Task: estimate the HSE result for monoclinic Na2NpSbTe4 [P2/m, #10].
Answer: calculated band gap 1.4 eV

Task: estimate the HSE result for tetragonal Sr4GeTe5 [I4, #79].
Answer: calculated band gap 2.5 eV

Task: estimate the HSE result for KCuP2Se5 [P21/c].
Answer: calculated band gap 2.3 eV

Q: What does r2SCAN+rVV10 give for HgAlTeI [P3m1]?
A: The calculated band gap is 2.2 eV.

Task: estimate the HSE result for monoclinic Ag3BS3 [C2/c, #15].
Answer: calculated band gap 2.1 eV

Q: What does HSE give for orthorhombic Ba3Pb2(BO3)3Cl [C2221, #20]?
A: The calculated band gap is 4.4 eV.

Task: estimate the HSE result for monoclinic GeSi2As3 [C2/m, #12].
Answer: calculated band gap 1.3 eV

Q: What does HSE give for monoclinic SrErF5 [C2/c, #15] (remark: 4f levels left out)?
A: The calculated band gap is 9.6 eV.

Q: What does HSE give for triclinic MnCmGeO5 [P-1, #2]?
A: The calculated band gap is 2.9 eV.

Task: estimate the HSE result for monoclinic BaNdInO4 [P21/c, #14] (remark: 4f levels left out).
Answer: calculated band gap 4.2 eV

Task: estimate the HSE result for FrAu3S2 [P-3m1].
Answer: calculated band gap 2.7 eV

Task: estimate the HSE result for BaMgPt2Sn [I-4m2].
Answer: calculated band gap 0.0 eV

Task: estimate the HSE result for monoclinic K2Co(CO3)2·4H2O [P21/c, #14].
Answer: calculated band gap 5.0 eV

Task: estimate the HSE result for Na2ThPuSe4 [P2/m].
Answer: calculated band gap 0.0 eV

Q: What does HSE give for monoclinic K2Pt(CN)4I2 [P21/c, #14]?
A: The calculated band gap is 2.3 eV.

Q: What does r2SCAN+U give for monoclinic Cu2AuF6 [C2/c, #15]?
A: The calculated band gap is 1.3 eV.

Q: What does HSE give for NbHS2 [R3m]?
A: The calculated band gap is 2.4 eV.

Task: estimate the HSE result for K3Sr2RhO6 [C2/m].
Answer: calculated band gap 1.7 eV

Q: What does HSE give for monoclinic GaAs3O9 [Cc, #9]?
A: The calculated band gap is 4.6 eV.

Q: What does HSE give for orthorhombic LiGaOS [Pmc21, #26]?
A: The calculated band gap is 4.4 eV.

Q: What does HSE give for triclinic C17H16N2O3 [P-1, #2]?
A: The calculated band gap is 2.0 eV.

Task: estimate the HSE result for PdAuF6 [P-1].
Answer: calculated band gap 1.7 eV

Q: What does HSE give for MnRh2Se4 [Fd-3m]?
A: The calculated band gap is 1.4 eV.

Q: What does HSE give for RhIrCl6 [C2]?
A: The calculated band gap is 2.8 eV.

Q: What does r²SCAN give for La3PdSn3 [C2/m]?
A: The calculated band gap is 0.0 eV.

Q: What does HSE give for rhombohedral K6Na2MnW6O24·12H2O [R-3m, #166]?
A: The calculated band gap is 4.0 eV.

Q: What does r²SCAN give for tetragonal MgPd2 [I4/mmm, #139]?
A: The calculated band gap is 0.0 eV.

Task: estimate the HSE result for monoclinic Ba12FeSi3S20 [Pm, #6].
Answer: calculated band gap 1.0 eV

Task: estimate the HSE result for monoclinic GeTaTe6 [C2/m, #12].
Answer: calculated band gap 0.0 eV

Q: What does r²SCAN give for tetragonal FeCo2Pt [I4/mmm, #139]?
A: The calculated band gap is 0.0 eV.

Q: What does HSE give for monoclinic C8N4S3 [P21/c, #14]?
A: The calculated band gap is 2.3 eV.

Task: estimate the HSE result for tetragonal Cs2CaGeI6 [P4/mmm, #123].
Answer: calculated band gap 1.6 eV